First-principles data

In$_{2}$MgPd$_{2}$ in P$\bar{3}$m1, no. 164
functional: r²SCAN
formation energy: -0.62 eV/atom

La$_{2}$Pd$_{3}$PtSi$_{4}$ in P$\bar{4}$m2, no. 115
functional: r²SCAN
formation energy: -0.99 eV/atom

Pd4Pt3P2 in P-1
functional: r²SCAN
formation energy: -0.38 eV/atom

Ag3ClF4 in Cc
functional: r²SCAN
formation energy: -1.14 eV/atom

EuHO$_{5}$S in P2$_{1}$/c, no. 14
functional: r²SCAN
formation energy: -2.06 eV/atom

LaN$_{2}$OW in P2$_{1}$/c, no. 14
functional: r²SCAN
formation energy: -1.84 eV/atom

Hg$_{3}$La in P6$_{3}$/mmc, no. 194
functional: r²SCAN
formation energy: -0.51 eV/atom

BaY2Mo4O16 in C2/c
functional: r²SCAN
formation energy: -2.74 eV/atom

BrCl$_{8}$Pu$_{2}$ in P$\bar{1}$, no. 2
functional: r2SCAN+rVV10
formation energy: -1.80 eV/atom

Ag$_{4}$Ga$_{5}$Zn in C2/m, no. 12
functional: r²SCAN
formation energy: 0.07 eV/atom

Ta4GaC2As in P-6m2
functional: r²SCAN
formation energy: -0.60 eV/atom

Cu$_{5}$GeSn in P4/mmm, no. 123
functional: r²SCAN
formation energy: 0.08 eV/atom

Pt$_{8}$SnSr$_{3}$ in R3m, no. 160
functional: r²SCAN
formation energy: -0.78 eV/atom

orthorhombic cesium cerium silver sulfide (CsCeAgS3) in Cmcm, orthorhombic
functional: r2SCAN+rVV10
formation energy: -1.55 eV/atom

Bi$_{3}$Ca$_{6}$O$_{2}$ in I4/mmm, no. 139
functional: r2SCAN+rVV10
formation energy: -1.80 eV/atom

Ba$_{2}$Bi$_{2}$Hg in Cmc2$_{1}$, no. 36
functional: r2SCAN+rVV10
formation energy: -0.91 eV/atom